First-principles data

crystal & symmetry & case & functional & remark & result & observed \\
\hline
RbVN2 & I-42d & - & optB86b-vdW & - & hole effective mass (harmonic mean over directions) 0.429 m_0 & - \\
Ti2W & P21/m & (010) surface, 11.2 Å film & hybrid DFT (HSE06) & - & calculated bandgap 0.00 eV & - \\
Y3CuO6 & P-1 & substitutional Er impurity at the Y site (Er_Y) (6-fold site), 1 in every 9 substituted & hybrid DFT (HSE06) & doubtful & calculated max. energy gap near EF 3.151 eV & - \\
BaLa2Co & R-3m & - & vdW-DF2 & - & calculated bandgap 0.00 eV & - \\
Ca4Cu3Al & Pmm2 & Ag substituting for Cu (site 1 of 3), 1 in 12 & DFT (r2SCAN) & - & DOS near EF (about ±0.4 eV) 0.627 states/eV per atom & - \\
BaSe2S & P-42_1m & (100) slab, 3.5 Å thick film & hybrid DFT (HSE06) & - & average nearest-neighbor distance 2.483 angstrom; extent of the slab's atomic coordinates along the surface normal 2.339 angstrom; shortest interatomic distance 2.233 angstrom & - \\
Cd2HgZn3S6 & Pm & - & r²SCAN+D3(BJ) & doubtful: it includes the strain energy of another functional's geometry & formation energy per atom -0.82 eV/atom & - \\
Zr3S5Se & P1 & Br substituting for Se, 1 in 4 & r²SCAN+rVV10 & doubtful & substitution energy -0.49 eV & - \\
Ti4FeNi & Cmmm & (010) surface, 14.3 Å film & r²SCAN+rVV10 & doubtful & surface energy σ 2.13 J/m2 & - \\
Ga2AlBN4 & P-42m & substitutional Ge impurity at the B site (Ge_B), 1 in every 4 substituted & DFT (r2SCAN) & - & lattice parameter a 4.305 angstrom; cell parameter along the c axis 4.320 angstrom; mean dopant-site bond length (CN = 4) 1.912 angstrom; change in average atomic volume 4.423 % & - \\
Hf2ZrN & Cmmm & - & r²SCAN+SOC & - & volume per atom 17.6 Å3/atom & - \\
Ga2STe2 & Imm2 & (100) slab, 12.3 Å thick film & DFT (PBEsol) & - & ionization potential 5.44 eV & - \\
NbCu2Zn3 & P4/mmm & (110) slab, 4.0 Å thick film & hybrid DFT (HSE06) & - & DOS near EF (about ±0.2 eV) 0.455 states/eV per atom & - \\
Cu2InBS4 & I-4 & substitutional P impurity at the S site (P_S), 1 in every 20 substituted & DFT (PBEsol) & doubtful: the moment doesn't fit the electron count, so bands are partly filled on this k-mesh & calculated max. energy gap near EF 1.081 eV; calculated E_LUMO − E_HOMO 0.000 eV & - \\
Ti2WIn & P4/mmm & neutral W antisite on the Ti site (W_Ti), supercell of 32 atoms & hybrid DFT (HSE06) & - & DOS near EF (about ±0.4 eV) 0.433 states/eV per atom & - \\
HfTi3Ge2Si6 & C2 & neutral missing Si atom (v_Si) (next to 4 Ge, 1 Hf, 5 Si and 4 Ti), supercell of 36 atoms & DFT (r2SCAN) & - & DOS near EF (about ±0.4 eV) 0.402 states/eV per atom & - \\
Cu3Au-type MnNi3 & - & substitutional Pb impurity at the Mn site (Pb_Mn), 1 in every 8 substituted & DFT (LDA) & - & DOS near EF (about ±0.4 eV) 1.281 states/eV per atom; spin polarisation near the Fermi level 19.56 %; total magnetization of the cell 30.93 μ_B; largest local magnetic moment (spin contribution) 3.077 μ_B & - \\
2H-CrS2 & P6_3/mmc & substitutional Al impurity at the Cr site (Al_Cr), 1 in every 8 substituted & PBEsol+DMFT & - & largest screened d-shell local moment in the paramagnetic phase 1.089 μ_B; largest instantaneous d-shell magnetic moment 2.170 μ_B & - \\
MgPdAuZn & F-43m & (110) slab, 13.3 Å thick film & DFT (r2SCAN) & - & vacuum work function 4.36 eV & - \\
Mg3Y3Rh2Zn & P-62m & (10-10) slab, 6.4 Å thick film & r²SCAN+D3(BJ) & doubtful & DOS near EF (about ±0.2 eV) 0.707 states/eV per atom & - \\
Ga8P3As3Sb2 & Amm2 & - & hybrid DFT (HSE06) & - & calculated max. energy gap near EF 1.069 eV; calculated E_LUMO − E_HOMO 1.069 eV & - \\
Y2CoNi3As4 & C222 & Fe substituting for Ni (5-fold site), 1 in 9 & DFT (PBEsol) & doubtful: it relaxed to a cell whose proportions differ from the given one's by over 8% & DOS near EF (about ±0.4 eV) 0.545 states/eV per atom; spin polarisation near the Fermi level -14.25 %; total magnetization of the cell 2.295 μ_B; largest local magnetic moment (spin contribution) 0.688 μ_B & - \\
WIrO4 & Cmmm & (010) surface, 6.7 Å film & DFT (PBEsol) & - & DOS near EF (about ±0.2 eV) 0.812 states/eV per atom & - \\
Nb3N2 & R-3c & (0001) surface, 10.3 Å film & HISS & doubtful: it includes the strain energy of another functional's geometry & surface energy σ 2.80 J/m2 & - \\
Zr2Br3Cl3 & P-62m & substitutional Te impurity at the Br site (Te_Br), 1 in every 9 substituted & vdW-DF-cx & - & calculated max. energy gap near EF 0.226 eV; calculated E_LUMO − E_HOMO 0.000 eV & - \\
CsFeGaF6 & P312 & (11-20) surface, 8.1 Å film & DFT (r2SCAN) & - & largest local magnetic moment (spin contribution) 3.571 μ_B & - \\
SrTiN2 & - & (100)-oriented film, thickness ≈ 10 Å & DFT (r2SCAN) & - & E_vac − E_CBM 1.92 eV & - \\
Cr2B & Fddd & (010) slab, 3.6 Å thick film & DFT (LDA) & - & vacuum work function 4.11 eV & Cr2B (Fddd): work function = 2.46 eV (extrapolated to 0 K from linear high-temperature dependence) \\
Rb2CuAuCl6 & I4/mmm & - & DFT (r2SCAN) & - & formation energy per atom -1.29 eV/atom & - \\
Mn3Cu3Se8 & R-3m & neutral missing Cu atom (v_Cu) (4-fold site), 28-atom supercell, elemental reference states & DFT (r2SCAN) & - & defect formation enthalpy ΔHf 0.74 eV & - \\
V3B3C & Cmcm & (001) slab, 4.4 Å thick film & r²SCAN+D3(BJ) & - & DOS near EF (about ±0.2 eV) 0.511 states/eV per atom & - \\
GdPdAl & P-62m & - & DFT (PBEsol) & - & calculated bandgap 0.00 eV & - \\